With GGA-PBEsol, we obtain for Al4GaLa2Si (Amm2, no. 38) a volume per atom of 21 A^3/atom.
With SevenNet-0 (machine-learned potential), we obtain for Cd2SSe (Pmmn, no. 59) a volume per atom of 22 A^3/atom.
Calculations on Sn2NiPd (P4mm, no. 99) (+4.5% biaxial strain in the (001) plane) with r²SCAN yield a D(E) averaged from about 0.2 eV below to about 0.2 eV above E_F of 0.443 states/eV per atom, an average band velocity magnitude at E_F of 5.333 10⁵ m/s, an E_strain of 39.50 meV per atom and a direction-averaged in-plane stress σ_ip (positive for tension) of 7.188 GPa.
With CHGNet 0.3.0 (machine-learned potential), we obtain for Sb2RuFeO6 (Cm, no. 8) (-4.5% uniaxial strain along [100], other dimensions held) (remark: doubtful: it relaxed to a cell whose proportions differ from the given one's by over 8%) an E_strain of 6.960 meV per atom and a uniaxial normal stress (compression negative) of -3.344 GPa.